Simulation summary

Cr₂Sc₂Ba₃As₂O₅ [I4/mmm] by r2SCAN meta-GGA → density of states within about 0.4 eV of the Fermi level 0.258 states/eV per atom, largest spin moment on one atom 3.291 μB
YB₆ [Pm3̄m] by HISS → density of states within about 0.4 eV of the Fermi level 0.105 states/eV per atom
Co₂ZrGe₃ [I4/mmm] by vdW-DF-cx → density of states within about 0.4 eV of the Fermi level 0.641 states/eV per atom
Co₈WTiTa₂ [P4̄m2] by vdW-DF → density of states within about 0.4 eV of the Fermi level 1.543 states/eV per atom, spin polarisation near the Fermi level -15.18 %, largest spin moment on one atom 0.543 μB
TaNb6WC4 [P3m1] by r2SCAN meta-GGA → density of states within about 0.4 eV of the Fermi level 0.382 states/eV per atom
ordered Hf₀.₂₅Zr₀.₇₅Si₂ [Pm] by HSE12 → density of states within about 0.4 eV of the Fermi level 0.208 states/eV per atom
Ru₃NbTa [Cmmm] by BEEF-vdW → density of states within about 0.4 eV of the Fermi level 0.725 states/eV per atom
NbGeC₂ [P3m1], +2% biaxial strain in (0001), no Poisson relaxation by rev-vdW-DF2 → density of states within about 0.4 eV of the Fermi level 0.333 states/eV per atom
Be₂Cu₂Ca₃P₄ [P3̄m1] by DFT (PBEsol) → density of states within about 0.4 eV of the Fermi level 0.170 states/eV per atom, shear modulus (Hill average) 52.62 GPa, Young's modulus (Hill average) 130.3 GPa, elastic constant C11 177.3 GPa, elastic constant C12 51.48 GPa, elastic constant C13 45.43 GPa
GaAlZn₂Y [Pma2] by DFT (PBEsol) → density of states within about 0.4 eV of the Fermi level 0.249 states/eV per atom
MgZn2Se3 [P-3m1] by TPSS → density of states within about 0.4 eV of the Fermi level 0.246 states/eV per atom
AlIr₆Fe [P4/mmm], 120° magnetic spiral by vdW-DF-cx → density of states within about 0.4 eV of the Fermi level 0.959 states/eV per atom, largest spin moment on one atom 2.215 μB
La3Zr3Pd8 [R3], on the lattice of La3Y3Pd8 by DFT (PBEsol) → density of states within about 0.4 eV of the Fermi level 0.713 states/eV per atom
ordered Nb₀.₅Ta₁.₅C [C2/m], biaxially strained by +3% in the (001) plane by r2SCAN meta-GGA → density of states within about 0.4 eV of the Fermi level 0.268 states/eV per atom, energy relative to the unstrained cell 36.85 meV/atom, mean in-plane stress, positive in tension 13.82 GPa
LuAu2O4 [I41/a] by N12 (remark: doubtful: the cells may be in different spin or electronic states, so their differences needn't come from the stated change) → density of states within about 0.4 eV of the Fermi level 0.550 states/eV per atom
Co₂TiTa [Pmmm], ordered variant in Pmmm by DFT (PBEsol) (remark: doubtful) → density of states within about 0.4 eV of the Fermi level 1.133 states/eV per atom, spin polarisation near the Fermi level 8.37 %, largest spin moment on one atom 0.821 μB
ordered Mg₁.₅Zn₀.₂₅Cd₀.₂₅PdSi [Cm] by SG4 → density of states within about 0.4 eV of the Fermi level 0.276 states/eV per atom
RhTa [Pnma] by HSE06 hybrid DFT → density of states within about 0.4 eV of the Fermi level 0.596 states/eV per atom, energy relative to the Pmma structure 38.53 meV/atom
PtSnS₄ [I4₁md] by r2SCAN meta-GGA → density of states within about 0.4 eV of the Fermi level 0.511 states/eV per atom
TiMo2Si3C6 [P3m1] by rSCAN → density of states within about 0.4 eV of the Fermi level 0.311 states/eV per atom
NbZr₂Hf₂S₁₀ [P3m1], 0.5 GPa by rev-vdW-DF2 → density of states within about 0.4 eV of the Fermi level 0.214 states/eV per atom
Ir2ZnAl [P42/mmc] by HSE06 hybrid DFT (remark: doubtful) → density of states within about 0.4 eV of the Fermi level 0.159 states/eV per atom
CdCu₂GeSe₂Te₂ [P1], 50% unlike-species pairs, P1 ordering by DFT (PBEsol) → density of states within about 0.4 eV of the Fermi level 0.352 states/eV per atom, energy relative to the C2 order 57.91 meV/atom
Fe3InSn2 [P6/mmm], at 12 GPa by r2SCAN meta-GGA → density of states within about 0.4 eV of the Fermi level 0.375 states/eV per atom, largest spin moment on one atom 2.206 μB